First-principles data

compound; space group; system; method; remark; isotropic HFCC for lanthanum-139 [MHz]; anisotropic ¹³⁹La hyperfine coupling constant b (A∥ = a + 2b) [MHz]
hexagonal lanthanum sesquioxide; P-3m1; complex formed by H at an interstitial site and Hf replacing La (H_i–Hf_La), charge -1, spin 1/2, about Cs symmetry, nucleus: La with 7 O at 2.34 to 2.76 Å, 3.75 Å from the atom with the most spin; PBEsol on HSE06 geometries; "hardly checked against measurements for such a metal; a lower, rearranged state exists; the cell is far too small for this state; the orbital term is left out, and may be large; the isotropic part lacks core polarization"; 20.6; 5.95